Simulation summary

Formula, Case, Method, Remark, Anion vertical detachment energy (anion consists of loosely bound fragments) [eV]
gaseous BCl3(NHMe2), name: trichloro(dimethylamine)boron, r2SCAN-D4//ωB97X-D3(BJ), not checked against measurements; the ion is at best metastable, 2.04